With r2SCAN, we obtain for the (11-20) surface of NiAs-type NiTe (space group P63/mmc, No. 194) (9.9 Å thin film) an E_vac − EF of 4.68 eV. Calculations on the (100) surface of CoNi2Si6 (space group I4/mmm, No. 139) (3.8 Å thin film) with PBE yield an E_vac − EF of 4.50 eV. With PBE, we obtain for the (10-10) surface of MoAl5 (space group P6322, No. 182) (12.7 Å thin film) an E_vac − EF of 4.03 eV. With vdW-DF2, we obtain for a sheet of TiSnSe4 (space group P2/m, No. 10) (4 ML) an E_vac − EF of 6.11 eV. With AM05, we obtain for the (10-10) surface of L11 PtCu (space group R-3m) (6.3 Å film) an E_vac − EF of 5.17 eV. With PBEsol, we obtain for the (100) surface of Ni2B (space group I4/mcm, No. 140) (9.8 Å thin film) an E_vac − EF of 4.51 eV. Calculations on the (11-20) surface of CoAl (space group R-3m, No. 166) (6.8 Å thin film) with LDA yield an E_vac − EF of 4.32 eV. Calculations on the (10-10) surface of CoFe (space group R-3m, No. 166) (3.6 Å thin film) with PBE yield an E_vac − EF of 3.49 eV. With PBEsol, we obtain for the (11-20) surface of ordered Ta0.5Nb0.5N (space group P-6m2, No. 187) (5.9 Å thin film) an E_vac − EF of 3.99 eV. Calculations on the (100) surface of ordered Ta0.2Nb0.8Ru (space group C2/m, No. 12) (13.2 Å thin film) with PBEsol yield an E_vac − EF of 4.04 eV. Calculations on the (110) surface of MoCrAl (space group I4mm, No. 107) (8.7 Å thin film) with PBE (remark: doubtful) yield an E_vac − EF of 4.87 eV. Calculations on the (010) surface of Mg3Cu5 (space group Amm2) (17.9 Å film) with PBEsol yield an E_vac − EF of 4.29 eV. With PW91, we obtain for a (111) film of SrBi3 (roughly 12 angstroms thick) an E_vac − EF of 3.71 eV. With PBEsol, we obtain for the (11-20) surface of α-Ta2C (6.2 Å thin film) an E_vac − EF of 3.68 eV. Calculations on a sheet of ordered SnTe1.25S0.25Se0.5 with PBE (remark: doubtful) yield an E_vac − EF of 4.93 eV. With PBEsol, we obtain for the (110) surface of Fe (space group Fm-3m) (10.8 Å film) (remark: doubtful) an E_vac − EF of 4.53 eV. Experimentally, Fe (phase not stated) has a work function of 4.5 eV (single crystal, (110) face, stepped surface). With PBE, we obtain for the (001) surface of MgFe2O3 (space group I4/mmm, No. 139) (19.3 Å thin film) an E_vac − EF of 3.30 eV. Calculations on the (100) surface of β-Sn (space group I41/amd, No. 141) (11.6 Å thin film) with r²SCAN+SOC yield an E_vac − EF of 4.12 eV. In the lab, it shows a work function of 4.4 eV ((100) face). Calculations on a (0001) film of Mn3Ir (roughly 8 angstroms thick) with PBE yield an E_vac − EF of 5.01 eV. With PBE, we obtain for the (11-20) surface of hexagonal WN (space group P-6m2, No. 187) (7.1 Å thin film) an E_vac − EF of 4.25 eV. Measurements on WN (phase not stated) find a work function of 5 eV (capacitor top electrode material). With PBE, we obtain for a (0001) film of TaSi2 (≈9 Å thick, Ta → Mo substitution at the outermost Ta sites) an E_vac − EF of 4.44 eV. With PBEsol, we obtain for the (10-10) surface of hexagonal PtPb (14.9 Å thin film) an E_vac − EF of 4.14 eV. Calculations on a sheet of vulcanite (CuTe) (1-layer) with vdW-DF-cx yield an E_vac − EF of 4.41 eV. With r2SCAN, we obtain for a sheet of 1T-TiSe2 (3 ML) an E_vac − EF of 5.49 eV. With PBEsol, we obtain for the (010) surface of ThWB4 (space group Cmmm, No. 65) (14.4 Å thin film) an E_vac − EF of 3.15 eV. With PBEsol, we obtain for the (101) surface of CoNiSi4 (space group P4/mmm, No. 123) (9.3 Å thin film) an E_vac − EF of 5.07 eV. With LDA, we obtain for the (010) surface of CoNiGeSi (space group Pmc21, No. 26) (11.6 Å thin film) an E_vac − EF of 4.62 eV. Calculations on the (110) surface of B2 RuAl (10.5 Å thin film) with PBE yield an E_vac − EF of 4.72 eV. With PBEsol, we obtain for the (100) surface of monoclinic TiO (12.3 Å thin film) an E_vac − EF of 3.25 eV. When TiO (phase not stated) is measured, the work function is 4.7 eV (photoemission spectroscopy). Calculations on the (100) surface of CaPd2As2 (space group I4/mmm, No. 139) (8.6 Å thin film) with WC yield an E_vac − EF of 4.15 eV. With r²SCAN+rVV10, we obtain for the (110) surface of HfCoSi (space group F-43m, No. 216) (10.2 Å thin film) an E_vac − EF of 3.98 eV. Calculations on the (110) surface of L10-ordered MnGa (7.5 Å thin film) with LDA yield an E_vac − EF of 4.70 eV.